First-principles data

Crystal, Space group, System, Method, Remark, Result
Al2GaN4Sc, No. 6, "magnesium substituting for scandium, (010) biaxial strain ε = +3% (a {11-20} plane of the underlying hexagonal structure), substituted fraction 1/4", r2SCAN, -, net μ_spin per cell 1 μ_B; largest local spin magnetic moment μ_spin 0.315 μ_B
CHfNZr(11-20) surface, No. 160, 8.1 Å thick, PBE, doubtful, D(E) averaged from about 0.2 eV below to about 0.2 eV above EF 0.279 states/eV per atom
FeMn(110) surface, No. 123, 8.6 Å thick, SevenNet-0 (machine-learned potential), -, E_surf 1.64 J/m2
Ag2BaS4Sn(010) surface, No. 23, 3.6 Å thick, r2SCAN, -, E_surf 0.29 J/m2